Q: What does r2SCAN+rVV10 give for TeSeO4 (P21)?
A: The lowest principal static relative permittivity is 20.90.